Calculated properties

RPBE//rev-vdW-DF2 gives the elementary step CH2CH* → C2H2* + H* on the Si-terminated (011) surface of PtSi (axes b < a < c) (remark: not checked against measurements) a reaction energy relative to isolated adsorbed species, without coadsorbate interactions of 0.00 eV.
HSE06 on r2SCAN geometries gives an O atom (bonded to 4 In; 2.27 Å from the defect) at interstitial H (charge -1; as a hydroxyl; nearest metals Zn at 2.2 Å, Zn at 2.4 Å, In at 2.6 Å, In at 2.6 Å and In at 2.7 Å) in a-InZnO (In:Zn = 1:1) (remark: such values missed their lab check; a learned potential made the glass; metals trap two of the electrons, and in HSE06 such forms are almost never as stable as charge +1; includes a lasting rearrangement of the glass) a ¹⁷O QCC (C_Q) of -2.22 MHz.
CCSD(T)//ωB97X-D3(BJ) gives the gas-phase dissociation BH(NEtMe) → BH + NEtMe (remark: not checked against measurements) a bond dissociation energy at 0 K of 4.51 eV.
r2SCAN + a Boltzmann size-effect model predicts that SrNi3Ge2 (No. 194) ((0001) top surface, current along [11-20], single crystal with fully diffuse surfaces) (remark: not checked against measurements; its bulk resistivity comes from a calculation that missed its lab check) has a 295 K resistivity of a square nanowire, 5 nm × 5 nm cross-section of 21.7 uOhm cm, a 295 K resistivity of a square nanowire, 10 nm × 10 nm cross-section of 15.0 uOhm cm and a 295 K resistivity of a square nanowire, 20 nm × 20 nm cross-section of 11.5 uOhm cm.